Simulation summary

a-InGaZnO₄, O atom (bonded to 2 Ga and 1 Zn at 1.82 to 2.00 Å), pristine, quenched model 2 / r²SCAN with semicore states (remark: such values missed their lab check; a learned potential made the glass) / ¹⁷O NMR quadrupolar coupling parameter C_Q: 4.26 MHz